Compound; Symmetry; Case; Theory; Average volume per atom [A^3/atom]
Mg2Ge2As3P; C2, No. 5; -; LDA; 23.9
NbW2MoSi8; Cmmm; -; LDA; 13.4
Sc8Si5C; I-4, No. 82; -; PBEsol; 18.0
Mg4PtCuGe2; P-6m2, No. 187; -; r²SCAN; 17.6
Cs3PS3; R3m, No. 160; -1.5% [1-100] uniaxial strain; MACE-MPA-0 (machine-learned potential); 35.7
Ni5Cu; P4/mmm, No. 123; -; BLYP; 11.6
LuNbSe4; C2/c, No. 15; -; PET-OMat-S (machine-learned potential); 24.4
Cd3Pt4Zn; I4/mmm, No. 139; -; PBEsol; 16.0